Calculated properties

amorphous Ge33.33O66.67, Hf substitutional on Ge (Hf_Ge), mean over sites
functional: HSE
remark: this method missed its lab check; a learned potential made the glass
Et − EV, vertical transition +1 → 0: 3.07 eV
Ec − E_vert(+1→0): 2.14 eV

amorphous Al28.57Mg14.29O57.14, interstitial Cl (Cl_i), mean over sites, Fermi level at the valence band's top, against Cl2 molecules
functional: HSE
remark: this method failed its lab check; a learned potential made the glass
ΔEf (charge state +1): 0.09 eV
ΔEf (charge state 0): 1.63 eV
ΔEf (charge state -1): 2.82 eV